At the HSE06 hybrid DFT level, a nitrogen-for-oxygen substitution adjacent to a hafnium-for-zirconium substitution (N$_\text{O}$–Hf$_\text{Zr}$) in monoclinic ZrO$_2$ (charge 0, spin 1/2, on the O site with 3 Zr at a mean 2.09 Å, about C1 symmetry, nucleus: O with 1 Hf at 2.04 Å and 2 Zr at 2.08 to 2.16 Å, 2.82 Å from the atom with the most spin) (remark: this charge is never the stable one) shows an oxygen-17 hyperfine interaction tensor eigenvalue closest to zero of -3.52 MHz, an oxygen-17 hyperfine interaction tensor eigenvalue with the middle absolute value of -3.78 MHz, a largest-magnitude principal value of the ¹⁷O hyperfine tensor of -18.6 MHz and a core-polarization contribution to the ¹⁷O isotropic hyperfine coupling constant of 4.00 MHz.
According to HSE06 hybrid DFT, a lanthanum-for-hafnium substitution adjacent to a fluorine-for-oxygen substitution (La$_\text{Hf}$–F$_\text{O}$) in HfO$_2$ (Pca2$_1$) (charge +1, spin 1/2, on the O site with 3 Hf at a mean 2.10 Å, about C1 symmetry, nucleus: O with 1 O at 2.07 Å and 4 Hf at 2.19 to 2.33 Å, 2.07 Å from the atom with the most spin) (remark: a lower, rearranged state exists; the electron may be partly the host's own) has an oxygen-17 hyperfine interaction tensor eigenvalue closest to zero of -5.75 MHz, an oxygen-17 hyperfine interaction tensor eigenvalue with the middle absolute value of -6.19 MHz, a largest-magnitude principal value of the ¹⁷O hyperfine tensor of -205 MHz and a core-polarization contribution to the ¹⁷O isotropic hyperfine coupling constant of 56.6 MHz.